First-principles data

Calculations on MgZrN₂ (R3̄m) with r2SCANh yield a ΔHf of -1.62 eV atom⁻¹.
With DFT-HSE06, we obtain for Li₂ZnGeSe₂S₂ (Pmn2₁) a calculated energy gap of 3.07 eV.
Calculations on BaSrCaTeO₆ (R3) with DFT-HSE06 yield a calculated Eg^dir of 5.49 eV, a density of 5.63 g/cm3 and a signed distance to the hull of all other phases (positive above) of 15 meV/atom.
Calculations on the (201) facet of Mg₃Ni₂ (P4/mbm) with the study of a molecule's splitting in DFT (r2SCAN, on a path from the gas that only a learned potential relaxed) (remark: on (201)) yield a ΔE‡_diss from H₂(g) (r²SCAN) of 0 eV.